{"formula": "A-type lanthanum sesquioxide", "case": "complex formed by Hf substituting for La and Hf substituting for La (Hf_La–Hf_La), charge-state-specific ground-state geometry", "xc": "HSE", "remark": "depends on the cell's size; not checked against measurements", "change in formation energy at a hydrostatic volume change of +1.5% (charge -2, Fermi level at the valence band top) [meV]": -52, "change in formation energy at -2% biaxial strain in the (001) plane (charge -2, Fermi level at the valence band top) [meV]": -85, "change in formation energy at +2% biaxial strain in the (001) plane (charge -2, Fermi level at the valence band top) [meV]": -297, "change in formation energy at -1% strain under uniaxial stress along [100] in the most favourable orientation (charge -2, Fermi level at the valence band top) [meV]": -94}